transition-state theory on r²SCAN+rVV10 with PBEsol's prefactor gives a single Pt adatom at a B step (with a triangular microfacet) of Zr(0001) (remark: this method missed its lab check on barriers; the slab's magnetism may be an artefact) an adatom jump rate per path on the terrace at 25 °C of 4.8e+07 s⁻¹, an adatom jump rate per path on the terrace at 100 °C of 4.2e+08 s⁻¹, an adatom jump rate per path on the terrace at 250 °C of 5e+09 s⁻¹ and an adatom jump rate per path on the terrace at 400 °C of 2e+10 s⁻¹. transition-state theory on RPBE with PBEsol's prefactor predicts that the isolated Ni adatom on Rh(111) at an A step (square microfacet) (remark: the same calculation in r2SCAN+rVV10 missed its lab check on barriers) has an adatom jump rate per path on the terrace at 25 °C of 9.2e+09 s⁻¹, an adatom jump rate per path on the terrace at 100 °C of 2.9e+10 s⁻¹ and an adatom jump rate per path on the terrace at 250 °C of 1e+11 s⁻¹. transition-state theory on RPBE with PBEsol's prefactor gives a single Al adatom at a B step (with a triangular microfacet) of Pd(111) (remark: the same calculation in r2SCAN+rVV10 missed its lab check on barriers; the adatom is metastable, as it's lower once it enters or rearranges the surface; the slab's magnetism may be an artefact; only a scale, as the barrier is under 3 kT) an adatom jump rate per path on the terrace at 400 °C of 3.2e+11 s⁻¹. transition-state theory on RPBE with r²SCAN+rVV10's prefactor predicts that a single Mn adatom at an A step (with a square microfacet) of Re(0001) (remark: the same calculation in r2SCAN+rVV10 missed its lab check on barriers; functionals disagree on its spin; only a scale, as the barrier is under 3 kT) has an adatom jump rate per path on the terrace at 25 °C of 3.9e+11 s⁻¹, an adatom jump rate per path on the terrace at 100 °C of 5.1e+11 s⁻¹, an adatom jump rate per path on the terrace at 250 °C of 6.8e+11 s⁻¹ and an adatom jump rate per path on the terrace at 400 °C of 8e+11 s⁻¹. transition-state theory on r²SCAN+rVV10 predicts that the isolated Ag adatom on Os(0001) at an A step (square microfacet) (remark: this method missed its lab check on barriers) has an adatom jump rate per path on the terrace at 25 °C of 2.4e+10 s⁻¹ and an adatom jump rate per path on the terrace at 100 °C of 5.3e+10 s⁻¹.